Task: estimate the DD-PBE0 on HSE06 geometries result for the point defect $\mathrm{Ru_{Ti}}$ in rutile titanium dioxide in #136 (charge +1, spin 3/2, about D2h symmetry, nucleus: O with 3 Ti at 1.94 to 1.99 Å, 4.57 Å from the atom with the most spin, mean of 8 alike).
Answer: isotropic ¹⁷O hyperfine coupling a -0.11 MHz, axial ¹⁷O hyperfine coupling b (A∥ = a + 2b) -0.28 MHz and net spin on the atom (in its Voronoi cell) 0.004 electrons

Task: estimate the ωB97M-V/SMD//B3LYP-D4 result for the first intermediate in the aqueous cleavage of the Si-N bond of Si(OH)2F-NHSiH3 (a cluster model of silicon nitride) by OH⁻ with N(CH3)4⁺ (3 further explicit waters, etchant at 1 mol/L, its parts already together, associative path; at this point: adduct).
Answer: Si-N Wiberg bond order (bond to the leaving group) 0.73, intrinsic atomic orbital charge on the central Si 1.85 e and intrinsic atomic orbital charge on the leaving N -1.18 e

Q: What does RPBE//rev-vdW-DF2 give for NH$_3$* dissociation to NH$_2$* and H* on Ru(0001) with 1.9 preadsorbed methylcyclopentadienyl groups per nm² (1.59 nm² cell)?
A: The activation barrier from the adsorbed reactant is 1.15 eV and the reverse activation barrier from the separately adsorbed products is 1.29 eV.

Q: What does r2SCAN give for W migration by the vacancy mechanism in Ni2Al3 in P-3m1 (on Ni's site, paired with a vacancy of Ni) (remark: not checked against measurements; an upper bound; activation energies built on it missed their lab check)?
A: The migration barrier (within the (001) plane) is 2.58 eV, the upper bound on the migration barrier (in all three dimensions) is 3.23 eV and the top of the highest hop in which the guest moves (above the lowest guest-vacancy pair) is 2.22 eV.

Task: estimate the r2SCAN result for diffusion of interstitial argon in iridium in #225 (at the highest saddle for diffusion in three dimensions, Ar next to 4 Ir, host Ir displaced off the lattice sites).
Answer: vibrational energy ħω of Ar in the fixed host (lower of two modes across the path) 35 meV and vibrational energy ħω of Ar in the fixed host (higher of two modes across the path) 52 meV

Q: What does r2SCAN give for an O atom (bonded to 1 Ga and 2 Zn; 2.80 Å from the defect) at interstitial H (charge -1; as a hydroxyl; nearest metals Zn at 2.6 Å, In at 2.8 Å, Ga at 2.8 Å, In at 2.8 Å and Zn at 2.9 Å) in amorphous In-Ga-Zn oxide (In:Ga:Zn = 3:1:2) (remark: such values missed their lab check; a learned potential made the glass; it may ionize in a larger cell; metals trap two of the electrons, and in HSE06 such forms are almost never as stable as charge +1)?
A: The quadrupole coupling C_Q of ¹⁷O is 4.57 MHz and the field-gradient asymmetry η is 0.08.

Task: estimate the rev-vdW-DF2//r2SCAN+rVV10 result for the reaction Ag(py)* + Cl* → Ag vacancy + AgCl(py)(g) (py = pyridine) at a top Ag atom (originally bonded to 4 Cl) on (100)-oriented AgCl surface (1.81 nm² cell) (remark: not checked against measurements; the whole slab distorted, so it may not be the real surface).
Answer: desorption energy of the etch product 1.69 eV

Task: estimate the RPBE//r2SCAN+rVV10 result for the etch step (*N)2(*NH)Si(NH2) + HF(g) + NH3(g) → (*N)2SiF(NH2)···*NH2 + NH3(g) (HF adding across the Si-N back bond (to *NH), with NH3 as the proton's relay) on amorphous Si$_3$N$_4$ slab bearing 4.3 NH$_2$ and 4.3 NH per square nanometer of surface (at the Si that starts bonded to N at 1.71, N at 1.71, N at 1.81 and N at 1.85 Å, 1.16 nm² cell) (remark: not checked against measurements; its edge-sharing tetrahedra may be unusually reactive; one patch of a glass that a learned potential made; one site of one small amorphous model; other bonds change too; the surface is metastable, as it has a lower form).
Answer: reaction energy (from the separated reactants to the separated products) -2.59 eV, reaction energy (from the separated reactants to the adsorbed products, before desorption) -2.75 eV and desorption energy of the gaseous product 0.16 eV

Task: estimate the PBEsol result for the point defect $\mathrm{P_{Se}}$ in 2H-tungsten diselenide in #194 (2H polytype, at the measured lattice, charge -1, C3v symmetry, local vibrational mode: the highest of 2).
Answer: harmonic wavenumber 373 cm-1

Q: What does r2SCAN + T-matrix and Boltzmann transport give for Mn on Zn's site in wurtzite ZnO in P63mc (charge +1, 4 unpaired electrons, no free-carrier scattering, 1e20 defects/cm³) (remark: this method missed its lab check on dopants that give free carriers; the defect's scattering is probably a little low; leaves out scattering by the defect's spin or reorientation; the longest shear waves are probably too slow)?
A: The mean phonon-defect scattering rate (0.5 THz) is 0.081 ns⁻¹ and the mean phonon-defect scattering rate (1 THz) is 0.81 ns⁻¹.

Task: estimate the LAK on r2SCAN geometries result for an In atom (bonded to 6 O; 3.64 Å from the defect) at an O vacancy holding two H (charge +2; as one H on metal and a hydroxyl; the missing O was bonded to 2 In and 1 Ga; nearest metals Ga at 1.7 Å, In at 2.3 Å, In at 2.9 Å, In at 3.3 Å and Zn at 3.4 Å) in amorphous In-Ga-Zn oxide (In:Ga:Zn = 3:1:1) (remark: such values missed their lab check, which had only other elements; a learned potential made the glass; includes a lasting rearrangement of the glass).
Answer: quadrupole coupling C_Q of ¹¹⁵In 81 MHz

Q: What does DD-r2SCAN give for C on O's site in monoclinic ZrO2 in P21/c (on the O site with 4 Zr neighbours at a mean 2.21 Å, net spin 1 μB at charge -1 and 0 μB at charge -2) (remark: one charge is never the lowest (negative U); such values missed their lab check)?
A: The vertical emission energy if radiative (electron capture at charge -1) is 1.79 eV and the vertical photoionization energy (electron release from charge -2) is 3.71 eV.

Task: estimate the r2SCAN ΔSCF on r2SCAN+rVV10 geometries result for a C atom (bonded to 3 H and N; C-N 1.49 Å) of intact adsorbed Hf(NEtMe)4 on F/a-SiO$_2$ at 4.1 F atoms nm⁻² (coverage 0.69 per nm²) (remark: its lab check passed, but had no case like this; one small patch, and a learned potential made the glass; the surface is metastable, as it has a lower form).
Answer: core-level C 1s binding energy (from the vacuum level of the adsorbate-free surface, calibrated to one measured line) 291.53 eV

Task: estimate the PBE0-D3(BJ)//ωB97X-D3(BJ) result for the gas-phase dissociative electron attachment e⁻ + SeCl(OSiMe3) → Se(OSiMe3) + Cl⁻ (remark: not checked against measurements).
Answer: thermochemical threshold energy at 0 K -0.83 eV

Task: estimate the r2SCAN+rVV10 result for an adatom of Cl on free-standing monolayer BiOCl (remark: not checked against measurements).
Answer: binding energy of the free neutral atom to the sheet (positive if bound) 0.48 eV

Q: What does r2SCAN+rVV10 give for the reaction H2O(g) → O(surface) + H2(g) on Si$_{0.5}$Ge$_{0.5}$(100)-p(2×2) buckled dimers + 0.8 O/nm² (adsorbed on the bare surface) (1.23 nm² cell) (remark: this method missed its lab check on metals; a rebuilt layer, which a real surface needn't reach; one random arrangement of the alloy)?
A: The mean reaction energy (from zero up to this coverage) is -1.35 eV.

Q: What does PBE0-D3(BJ)//ωB97X-D3(BJ) give for the gas-phase dissociative ionization e⁻ + Ir(iPr-amd)(C2H4) → Ir(C2H4)⁺ + iPr-amd + 2 e⁻ (iPr-amd: N,N'-diisopropylacetamidinato) (remark: not checked against measurements)?
A: The thermochemical threshold energy at 0 K is 11.21 eV.

Task: estimate the LAK ΔSCF on r2SCAN geometries result for a Mo atom (bonded to 1 H at 1.84 Å and 10 Mo at 2.63 to 3.17 Å; bonded to the added H; 2.0 Å into the electrode from the electrode's outer plane) at interstitial H (3.3 Å into the electrode from the electrode's outer plane) in a stack of monoclinic HfO2(010) between Mo(110) electrodes with 5.6 more O per nm² (remark: atoms' shifts narrowly missed their lab check; one small model of the interface).
Answer: core-level Mo 3d5/2 binding energy (from the Fermi level, calibrated to one measured line) 228.18 eV and core-level Mo 3d binding-energy shift (relative to the mean line inside the electrode without the defect) -0.01 eV

Q: What does rev-vdW-DF2//r2SCAN+rVV10 give for the reaction PH3(g) → PH2* + H* (dissociative adsorption) at the two atoms of one dimer (bare As and bare As) on clean AlAs(001) with the β form of the centred (4×4) reconstruction (the dimer is the middle one of its block, 1.28 nm² cell) (remark: not checked against measurements; other bonds change too)?
A: The reaction energy (from the separated reactants to the product) is 1.05 eV.

Task: estimate the r2SCAN+rVV10//rev-vdW-DF2 result for the reaction MoO2Br2* → MoO2Br* + Br* on Mo(110) precovered with 14.3 Al per nm² (1.12 nm² cell) (remark: the same calculation in rev-vdW-DF2 missed its lab check on clean surfaces' barriers; an adsorbed state may be short-lived; it may split as it lands).
Answer: activation barrier from the adsorbed reactant 0.63 eV

Task: estimate the HSE06 result for the point defect $\mathrm{W_{i}}$ in α-alumina in #167 (net spin 0 μB at charge +4 and 1 μB at charge +3) (remark: the same atoms are lower as another defect; one charge is never the lowest (negative U); the spin is unsure; it has rearranged away from the named sites; such values missed their lab check).
Answer: emission width at 0 K (electron capture at charge +4) 0.65 eV and emission width at 0 K (hole capture at charge +3) 0.65 eV

Q: What does ωB97X-D3(BJ) give for gaseous V(NtBu)F3⁻ (doublet, anion of: (tert-butylimido)trifluorovanadium)?
A: The Hirshfeld charge on the V atom is 0.42 e, the Hirshfeld charge on the tert-butylimido ligand is -0.41 e, the least positive Hirshfeld charge on one F atom is -0.34 e, the most positive Hirshfeld charge on one F atom is -0.33 e, the Hirshfeld spin population on the V atom is 1.01 and the Hirshfeld spin population on the tert-butylimido ligand is -0.10.

Task: estimate the PBEsol on HSE06 geometries result for the $\mathrm{V_{Al}}$-$\mathrm{Ga_{Al}}$ complex in aluminum nitride (charge -1, spin 1, about C1 symmetry, nucleus: Ga with 4 N at 1.91 to 1.95 Å, part of the defect, 3.78 Å from the atom with the most spin).
Answer: quadrupole coupling eQVzz/h of ⁶⁹Ga -10.8 MHz and net spin on the atom (in its Voronoi cell) 0.000 electrons

Task: estimate the TASK result for a Ga vacancy near the interface of Al2O3 on GaN(0001) (0.8 Å into the GaN from interface 1, the Ga face, (0001), of GaN against Al2O3) (remark: one site in one model; one charge is only metastable; the defect moves or rebonds away from this site; includes a wider rearrangement of the stack; the same calculation in HSE06 missed its lab check).
Answer: transition level above valence band of GaN (+4/+3) -0.43 eV